According to r²SCAN, Sc<sub>4</sub>ZnC<sub>2</sub>Sb (P-6m2, hexagonal) has a principal EFG component V<sub>zz</sub> at the Sb site of -34.5 ×10²¹ V/m², a η<sub>Q</sub>(Sb) of 0.00, a modulus of the antimony nuclear quadrupole coupling e²Qq/h of 453 MHz and a position of the highest-frequency peak in the antimony NQR spectrum of 136 MHz. At the r²SCAN level, Y<sub>2</sub>ZrPt<sub>9</sub> (P4/mmm, tetragonal) shows a principal EFG component V<sub>zz</sub> at the Y site of 0.48 ×10²¹ V/m², a η<sub>Q</sub>(Y) of 0.00, a principal EFG component V<sub>zz</sub> at the Zr site of -1.23 ×10²¹ V/m², a η<sub>Q</sub>(Zr) of 0.00, a modulus of the zirconium nuclear quadrupole coupling e²Qq/h of 5.25 MHz and a position of the highest-frequency peak in the zirconium NQR spectrum of 1.58 MHz. At the r²SCAN level, MgPd<sub>6</sub>As (P4/mmm, tetragonal) shows a principal EFG component V<sub>zz</sub> at the Mg site of 0.22 ×10²¹ V/m², a η<sub>Q</sub>(Mg) of 0.00, a modulus of the magnesium nuclear quadrupole coupling e²Qq/h of 1.08 MHz, a position of the highest-frequency peak in the magnesium NQR spectrum of 0.324 MHz, a principal EFG component V<sub>zz</sub> at the As site of 0.80 ×10²¹ V/m² and a η<sub>Q</sub>(As) of 0.00. According to r²SCAN+rVV10, AgPb<sub>2</sub>Cl<sub>5</sub> (C2/c, monoclinic) has a principal EFG component V<sub>zz</sub> at the Ag site of -2.70 ×10²¹ V/m², a η<sub>Q</sub>(Ag) of 0.73, a principal EFG component V<sub>zz</sub> at the Pb site of 5.73 ×10²¹ V/m² and a η<sub>Q</sub>(Pb) of 0.34. According to r²SCAN, MgHfZr6 (P4/mmm) has a principal EFG component V<sub>zz</sub> at the Mg site of 0.67 ×10²¹ V/m², a η<sub>Q</sub>(Mg) of 0.00, a modulus of the magnesium nuclear quadrupole coupling e²Qq/h of 3.23 MHz, a position of the highest-frequency peak in the magnesium NQR spectrum of 0.968 MHz, a principal EFG component V<sub>zz</sub> at the Hf site of -9.30 ×10²¹ V/m² and a η<sub>Q</sub>(Hf) of 0.00. At the r²SCAN+rVV10 level, BaSbP (P2<sub>1</sub>/m, monoclinic) shows a principal EFG component V<sub>zz</sub> at the Ba site of 2.81 ×10²¹ V/m², a η<sub>Q</sub>(Ba) of 0.45, a modulus of the barium nuclear quadrupole coupling e²Qq/h of 16.0 MHz, a position of the highest-frequency peak in the barium NQR spectrum of 8.28 MHz, a principal EFG component V<sub>zz</sub> at the Sb site of -38.4 ×10²¹ V/m² and a η<sub>Q</sub>(Sb) of 0.05. According to r²SCAN, stannite-type copper cadmium tin selenide has a principal EFG component V<sub>zz</sub> at the Cu site of -0.51 ×10²¹ V/m², a η<sub>Q</sub>(Cu) of 0.00, a modulus of the copper nuclear quadrupole coupling e²Qq/h of 2.69 MHz, a position of the highest-frequency peak in the copper NQR spectrum of 1.35 MHz, a principal EFG component V<sub>zz</sub> at the Cd site of 0.70 ×10²¹ V/m² and a η<sub>Q</sub>(Cd) of 0.00. According to r²SCAN, Sc3CrS6 (R-3) has a principal EFG component V<sub>zz</sub> at the Cr site of -0.69 ×10²¹ V/m², a η<sub>Q</sub>(Cr) of 0.00, a modulus of the chromium nuclear quadrupole coupling e²Qq/h of 2.49 MHz, a position of the highest-frequency peak in the chromium NQR spectrum of 1.24 MHz, a principal EFG component V<sub>zz</sub> at the S site of 5.17 ×10²¹ V/m² and a η<sub>Q</sub>(S) of 0.40. At the r²SCAN+rVV10 level, BiHg4S2Cl5 (P21) shows a principal EFG component V<sub>zz</sub> at the Bi site of 18.2 ×10²¹ V/m², a η<sub>Q</sub>(Bi) of 0.09, a modulus of the bismuth nuclear quadrupole coupling e²Qq/h of 186 MHz and a position of the highest-frequency peak in the bismuth NQR spectrum of 31.0 MHz. According to r²SCAN, Sc2MgAu4Zn (R-3m) has a principal EFG component V<sub>zz</sub> at the Sc site of 0.12 ×10²¹ V/m², a η<sub>Q</sub>(Sc) of 0.00, a modulus of the scandium nuclear quadrupole coupling e²Qq/h of 0.613 MHz, a position of the highest-frequency peak in the scandium NQR spectrum of 0.131 MHz, a principal EFG component V<sub>zz</sub> at the Mg site of -0.15 ×10²¹ V/m² and a η<sub>Q</sub>(Mg) of 0.00. According to r²SCAN, MgAg<sub>4</sub>Au<sub>5</sub> (P4/mmm, tetragonal) has a principal EFG component V<sub>zz</sub> at the Mg site of 0.14 ×10²¹ V/m², a η<sub>Q</sub>(Mg) of 0.00, a modulus of the magnesium nuclear quadrupole coupling e²Qq/h of 0.690 MHz and a position of the highest-frequency peak in the magnesium NQR spectrum of 0.207 MHz. At the r²SCAN+rVV10 level, K<sub>2</sub>MnSnTe<sub>4</sub> (I-42m, tetragonal) shows a principal EFG component V<sub>zz</sub> at the K site of 1.56 ×10²¹ V/m², a η<sub>Q</sub>(K) of 0.08, a modulus of the potassium nuclear quadrupole coupling e²Qq/h of 2.27 MHz, a position of the highest-frequency peak in the potassium NQR spectrum of 1.14 MHz, a principal EFG component V<sub>zz</sub> at the Mn site of -1.15 ×10²¹ V/m² and a η<sub>Q</sub>(Mn) of 0.00. According to r²SCAN, Zr2TaFe8Al (R3m) has a principal EFG component V<sub>zz</sub> at the Ta site of -2.42 ×10²¹ V/m², a η<sub>Q</sub>(Ta) of 0.00, a modulus of the tantalum nuclear quadrupole coupling e²Qq/h of 185 MHz, a position of the highest-frequency peak in the tantalum NQR spectrum of 39.7 MHz and a principal EFG component V<sub>zz</sub> at the Al site of 0.03 ×10²¹ V/m². According to r²SCAN, RhPt<sub>4</sub>Cu<sub>3</sub> (I4/mmm, tetragonal) has a principal EFG component V<sub>zz</sub> at the Rh site of 2.54 ×10²¹ V/m² and a η<sub>Q</sub>(Rh) of 0.00. At the r²SCAN+rVV10 level, Tl<sub>6</sub>MnNbS<sub>8</sub> (P-43m, cubic) shows a principal EFG component V<sub>zz</sub> at the Mn site of 0.00 ×10²¹ V/m² and a principal EFG component V<sub>zz</sub> at the Nb site of 0.00 ×10²¹ V/m². At the r²SCAN level, caesium praseodymium sulfate (Pnna, orthorhombic) shows a principal EFG component V<sub>zz</sub> at the Cs site of 2.75 ×10²¹ V/m², a η<sub>Q</sub>(Cs) of 0.48, a modulus of the cesium nuclear quadrupole coupling e²Qq/h of 0.228 MHz, a position of the highest-frequency peak in the cesium NQR spectrum of 0.048 MHz, a principal EFG component V<sub>zz</sub> at the S site of 0.54 ×10²¹ V/m² and a η<sub>Q</sub>(S) of 0.17. At the r²SCAN level, Pd<sub>8</sub>Cu<sub>2</sub>Se (Immm, orthorhombic) shows a principal EFG component V<sub>zz</sub> at the Cu site of 0.53 ×10²¹ V/m², a η<sub>Q</sub>(Cu) of 0.51, a modulus of the copper nuclear quadrupole coupling e²Qq/h of 2.80 MHz, a position of the highest-frequency peak in the copper NQR spectrum of 1.46 MHz, a principal EFG component V<sub>zz</sub> at the Se site of 8.19 ×10²¹ V/m² and a η<sub>Q</sub>(Se) of 0.43. At the r²SCAN+rVV10 level, FrNa<sub>2</sub>PS<sub>4</sub> (I-42m, tetragonal) shows a principal EFG component V<sub>zz</sub> at the P site of 0.067 ×10²¹ V/m², a η<sub>Q</sub>(P) of 0.00, a principal EFG component V<sub>zz</sub> at the S site of 19.4 ×10²¹ V/m², a η<sub>Q</sub>(S) of 0.09, a modulus of the sulfur nuclear quadrupole coupling e²Qq/h of 32.5 MHz and a position of the highest-frequency peak in the sulfur NQR spectrum of 16.3 MHz. At the r²SCAN level, Sr<sub>2</sub>LaSbO<sub>6</sub> (Fm-3m, cubic) shows a principal EFG component V<sub>zz</sub> at the Sr site of 0.00 ×10²¹ V/m², a principal EFG component V<sub>zz</sub> at the La site of 0.00 ×10²¹ V/m², a principal EFG component V<sub>zz</sub> at the Sb site of 0.00 ×10²¹ V/m², a principal EFG component V<sub>zz</sub> at the O site of 4.33 ×10²¹ V/m², a η<sub>Q</sub>(O) of 0.00 and a modulus of the oxygen nuclear quadrupole coupling e²Qq/h of 2.68 MHz. At the r²SCAN level, RbInCr<sub>2</sub>O<sub>8</sub> (C2/m, monoclinic) shows a principal EFG component V<sub>zz</sub> at the Rb site of -5.08 ×10²¹ V/m², a η<sub>Q</sub>(Rb) of 0.19, a modulus of the rubidium nuclear quadrupole coupling e²Qq/h of 16.4 MHz, a position of the highest-frequency peak in the rubidium NQR spectrum of 8.25 MHz, a principal EFG component V<sub>zz</sub> at the In site of 1.15 ×10²¹ V/m² and a η<sub>Q</sub>(In) of 0.79. At the r²SCAN+rVV10 level, Rb2BiPuSe4 (P2/m) shows a principal EFG component V<sub>zz</sub> at the Bi site of -5.66 ×10²¹ V/m², a η<sub>Q</sub>(Bi) of 0.89, a modulus of the bismuth nuclear quadrupole coupling e²Qq/h of 57.8 MHz and a position of the highest-frequency peak in the bismuth NQR spectrum of 8.98 MHz. At the r²SCAN+rVV10 level, Ba2ZnPN (P21/m) shows a principal EFG component V<sub>zz</sub> at the Zn site of 15.1 ×10²¹ V/m², a η<sub>Q</sub>(Zn) of 0.51, a modulus of the zinc nuclear quadrupole coupling e²Qq/h of 44.5 MHz, a position of the highest-frequency peak in the zinc NQR spectrum of 12.8 MHz, a principal EFG component V<sub>zz</sub> at the P site of 2.60 ×10²¹ V/m² and a η<sub>Q</sub>(P) of 0.64. According to r²SCAN+rVV10, FrGdZnTe<sub>3</sub> (Cmcm, orthorhombic) has a principal EFG component V<sub>zz</sub> at the Zn site of -2.82 ×10²¹ V/m², a η<sub>Q</sub>(Zn) of 0.44, a modulus of the zinc nuclear quadrupole coupling e²Qq/h of 8.33 MHz and a position of the highest-frequency peak in the zinc NQR spectrum of 2.41 MHz. At the r²SCAN+U level, FrVOF<sub>3</sub> (Pbam, orthorhombic) shows a principal EFG component V<sub>zz</sub> at the O site of -2.36 ×10²¹ V/m², a η<sub>Q</sub>(O) of 0.52, a modulus of the oxygen nuclear quadrupole coupling e²Qq/h of 1.46 MHz and a position of the highest-frequency peak in the oxygen NQR spectrum of 0.418 MHz.